* the gas-phase dissociative ionization e⁻ + OsS2 → OsS⁺ + S + 2 e⁻: B2GP-PLYP-D3(BJ)//ωB97X-D3(BJ) (remark: not checked against measurements; a ground state's spin is unsure) thermochemical threshold energy at 0 K 13.52 eV
* gaseous SiCl3(OPh): PBE0-D3(BJ) dipole moment 1.60 D, HOMO energy -7.30 eV, calculated HOMO-LUMO gap 6.70 eV, zero-point energy 266.6 kJ/mol, standard entropy at 298 K 442 J/(mol K), harmonic wavenumber of the strongest infrared band 1274 cm-1
* interstitial H in amorphous Ga-Zn oxide (Ga:Zn = 2:1), charge -1, with H bonded to Ga at 1.67 Å, Zn at 1.75 Å, and 2.42 Å from the nearest O: r²SCAN (remark: a learned potential made the glass; this method's wavenumbers just missed their lab check) highest harmonic wavenumber of H 1773 cm-1, Bader charge of H -0.50 e
* Nb2GaC MAX phase [P6_3/mmc], structure optimized with r2SCAN: PBEsol + Boltzmann transport with a constant mean free path (remark: the same calculation in r2SCAN missed its lab check; a component's sign depends on the scattering that is assumed; so anisotropic that a polycrystal's value can lie far from the mean) ordinary weak-field Hall coefficient at 295 K (negative if electron-like) (field along a) -1.52 ×10⁻¹⁰ m³/C, ordinary weak-field Hall coefficient at 295 K (negative if electron-like) (field along c) 1.01 ×10⁻¹⁰ m³/C, ordinary weak-field Hall coefficient at 295 K (negative if electron-like) (averaged over directions) -0.677 ×10⁻¹⁰ m³/C
* gas-phase bond cleavage in ReOCl3⁻ yielding ReCl3 + O⁻: ωB97M-V//ωB97X-D3(BJ) (remark: not checked against measurements) dissociation energy at 0 K 7.47 eV
* gas-phase reaction PH2Br → PH + HBr: transition-state theory on CCSD(T)//ωB97M-V (remark: not checked against measurements; the products need a change of spin) log10 of the high-pressure rate constant in s⁻¹ (200 °C) -18.0, log10 of the high-pressure rate constant in s⁻¹ (300 °C) -12.3, log10 of the high-pressure rate constant in s⁻¹ (400 °C) -8.3
* Al2O3/As-terminated In0.5Ga0.5As(001), As atom (bonded to 1 Ga at 2.47 Å, 1 As at 2.49 Å and 1 In at 2.65 Å; 2.3 Å from the defect's centre; 1.0 Å into the In0.5Ga0.5As from the interface) at a regular As-As bond with added H (charge +1; 1.4 Å into the In0.5Ga0.5As from the interface) in a stack: r²SCAN ΔSCF on HSE06 geometries (remark: atoms' shifts narrowly missed their lab check; one small model of the interface; the alloy is an ordered stand-in) core-level As 3d binding-energy shift (relative to the mean line inside the In0.5Ga0.5As without the defect) 0.40 eV
* gas-phase dissociative electron attachment e⁻ + InMe(NH3) → InMe⁻ + NH3: PBE0-D3(BJ)//ωB97X-D3(BJ) (remark: not checked against measurements) thermochemical threshold energy at 0 K 0.12 eV
* wurtzite AlN with Mg on 8.33% of the cation sites and O on 8.33% of the anion sites, stress-free, one quasi-random Al44Mg4N44O4 cell: r²SCAN+rVV10 longitudinal sound speed along c at open circuit 10.81 km/s
* gas-phase dissociative ionization e⁻ + ZnEt2(PMe3) → ZnEt2⁺ + PMe3 + 2 e⁻: ωB97M-V//ωB97X-D3(BJ) (remark: not checked against measurements) thermochemical threshold energy at 0 K 8.53 eV
* wurtzite AlN alloyed with Li and V at 4.17% and 4.17% of the cation sites, respectively, fully relaxed, single Al44Li2V2N48 SQS, single domain: LDA (remark: the same calculation in r2SCAN+rVV10 missed its lab check) piezoelectric constant d33 7.6 pm/V, piezoelectric constant d31 -3.0 pm/V, piezoelectric constant d15 -2.9 pm/V, piezoelectric constant d33,f of a clamped film (along c) 5.53 pm/V
* CH2OH* → CHOH* + H* step on the Ni-terminated δ-Ni2Si(100) slab (axes b < a < c): harmonic transition-state theory on rev-vdW-DF2 (remark: this method missed its lab check on barriers) log10 of the forward rate constant in s⁻¹ (200 °C) 8.9, log10 of the forward rate constant in s⁻¹ (300 °C) 9.7, log10 of the forward rate constant in s⁻¹ (400 °C) 10.2, log10 of the backward rate constant in s⁻¹ (300 °C, per site at unit coverages) 10.6
* TaN [P-6m2], (11-20) facet, WC-type, 16.1 Å thick slab, relaxed (1×1) surface cell, cleaved between atomic layers 1.47 Å apart, both faces terminated by Ta and N, N atom 1.38 Å below the topmost atom: r²SCAN (remark: r2SCAN probably overstates the clean faces' magnetism) outward displacement from the bulk site 0.01 Å, lateral displacement from the bulk site 0.02 Å, Bader charge -1.67 e, shortest N-Ta distance 2.219 Å, atomic magnetic moment 0.00 μB
* α-cristobalite SiO2(101) with 4.9 Q3 silanols (single Si-OH) per nm², reaction O-SiMe2(NMe2)* + N2O → O-SiMe(NMe2)(OMe)* + N2 (oxidant's insertion; following O-H* + SiMe2(NMe2)2 → O-SiMe2(NMe2)* + HNMe2; the grafted Si is bonded to one O of the surface), 1.63 nm² surface cell: r²SCAN+rVV10 (remark: not checked against measurements) adsorption energy before reaction (negative if bound) -0.29 eV, reaction energy (from the separated reactants to the separated products) -2.90 eV, reaction energy (from the separated reactants to the separated products, at the best site found) -3.04 eV, reaction energy (from the separated reactants to the adsorbed products, before desorption) -3.06 eV, desorption energy of the gaseous product 0.16 eV
* trivalent germanium defect (bonded to two Ge and one O) capped with H near the (001) Ge/Al2O3 interface, at a depth of 0.2 Å in Ge, measured from interface 2 between its lower (001) face and Al2O3: HISS (remark: one site in one model; shallow levels aren't counted; a lower structure may be missing) stable charge across the gap of Ge 0.00 e
* amorphous Al2O3 with 7.2 OH per nm², reaction O-H* + Hf(OtBu)4 → O-Hf(OtBu)3* + tBuOH (Hf(OtBu)4 = tetrakis(tert-butoxo)hafnium), 2.22 nm² cell, gas at 10 Pa: transition-state theory on optB88-vdW//r²SCAN+rVV10 (remark: r2SCAN+rVV10 missed its lab check on sticking probabilities; an approximate top, which may be no true saddle; includes a surface proton's move; one patch of a glass that a learned potential made; other bonds change too; the slab has a lower form) log10 of the net rate per site in s⁻¹, ignoring competing reactions (150 °C) 4.1, log10 of the net rate per site in s⁻¹, ignoring competing reactions (250 °C) 4.0, log10 of the net rate per site in s⁻¹, ignoring competing reactions (350 °C) 4.0, log10 of the net rate per site in s⁻¹, ignoring competing reactions (450 °C) 3.9
* gas-phase dissociative ionization e⁻ + GeMe(SiH3) → Ge(SiH3)⁺ + CH3 + 2 e⁻: ωB97M-V//ωB97X-D3(BJ) (remark: not checked against measurements) thermochemical threshold energy at 0 K 10.09 eV
* loss of H⁺ from [Ce(NO3)(H2O)7]²⁺ to form [Ce(NO3)(OH)(H2O)6]⁺ in aqueous solution, ligand, in any protonation state: nitrate: r²SCAN-D4/SMD//B3LYP-D4 with 12 explicit outer waters (remark: the same calculation in ωB97M-V/SMD missed its lab check; the method's mean absolute error on like measurements is 2.6 log units; Ce's f orbital was held fixed, which can move it by several kJ/mol) pKa at 25 °C 2.6
* amorphous InGaZnO4 of low density (5.53 g/cm³), 10 O atoms (those within 4 Å of the defect) at interstitial H (charge -1; as H on metal; nearest metals Ga at 1.7 Å, Zn at 1.8 Å, Zn at 2.1 Å, Zn at 3.3 Å and Ga at 3.7 Å): r²SCAN (remark: not checked against measurements; a learned potential made the glass; usually not the lowest form at this charge; includes a lasting rearrangement of the glass; without the cell's charged background, about 0.2 eV higher per unit of positive charge) mean initial-state O 1s binding-energy shift (relative to the same atoms without the defect) -0.20 eV
* an isolated pair of neutral B and Nb atoms, lowest electronic state found, classical scattering by the repulsive part of the potential, B striking Nb at rest, by laboratory energy: scalar-relativistic r²SCAN (remark: not checked against measurements) nuclear stopping cross section (at 112 eV) 49.1 eV Å², nuclear stopping cross section (at 335 eV) 83.8 eV Å², nuclear stopping cross section (at 1116 eV) 126 eV Å², nuclear stopping cross section (at 3349 eV) 160 eV Å²
* the gas-phase reaction CH3N(CH3)CH2CHCH2 → HN(CH3)2 + CH2CCH2: CCSD(T)//PBE0-D3(BJ) (remark: not checked against measurements) reaction enthalpy at 298 K 119.6 kJ/mol
* TaIrTe4 [Pmn2_1], r²SCAN geometry, a < b < c setting: LAK (remark: without dispersion, so weakly bound layers or chains may lie too far apart; its Fermi surface is small, so slight doping could change this greatly) ballistic conductance per area (across the (111) plane) 0.0585 ×10¹⁵ S/m²
* a-In–Ga–Zn–O with cation ratio In:Ga:Zn = 2:1:3, H atom (neighbours In at 1.73 Å (which has 5 O); nearest O at 2.32 and 2.42 Å) at interstitial H (charge -1; as H on metal; nearest metals In at 1.7 Å, Ga at 2.6 Å, Zn at 2.7 Å, Ga at 2.8 Å and Zn at 3.1 Å): LAK on r²SCAN geometries (remark: such values missed their lab check, which had only other elements; a learned potential made the glass; usually not the lowest form at this charge; includes a lasting rearrangement of the glass) quadrupole coupling C_Q of ²H 0.061 MHz, field-gradient asymmetry η 0.11
* aqueous cleavage of the Si-H bond of SiH(SiH3)2-H (a cluster model of silicon) by HF2⁻ with NH4⁺, explicit solvation by 3 extra waters, 1 molar etchant in preassociated form, associative channel: DLPNO-CCSD(T)/CBS//B3LYP-D4 plus ωB97M-V/SMD solvation (remark: this method missed its lab check) Gibbs energy barrier at 25 °C (largest rise from the reactants or any minimum reached first) 94.5 kJ/mol, log10 of the Eyring rate per bond in s⁻¹ (25 °C, 1 mol/L of preassociated etchant) -3.8